DFT results

Q: What does PBE give for CoFe [C2/m]?
A: The net magnetic moment μ is 2.17 μB/atom.
Experimentally, CoFe (phase not stated) has a saturation moment per atom of 2.4 μB (293 K).

Q: What does PBEsol give for SmLa [P4/mmm]?
A: The net magnetic moment μ is 3.21 μB/atom.

Task: estimate the TPSS result for orthorhombic Zr2VRu3Si3 [Amm2] (+5.4% shear, axes [100] and [010]).
Answer: net magnetic moment μ 0.16 μB/atom

Task: estimate the PBEsol result for orthorhombic CdCuO2 [Pmc21].
Answer: net magnetic moment μ 0.24 μB/atom